First-principles data

[SevenNet-0+D3(BJ) (machine-learned potential)] BSe (Fmm2) (remark: doubtful: it relaxed to a cell whose proportions differ from the given one's by over 8%): lowest optical phonon frequency at Γ (imaginary shown as negative) = 82.81 1/cm